Computed values

Formula & Symmetry & Functional & Volume [Å³/atom] \\
\hline
Fe$_3$Ti$_2$Zr & P4/mmm, #123 & SevenNet-l3i5 (machine-learned potential) & 14 \\
Cs2SrZn2S4 & C2/m & DFT (r2SCAN) & 28 \\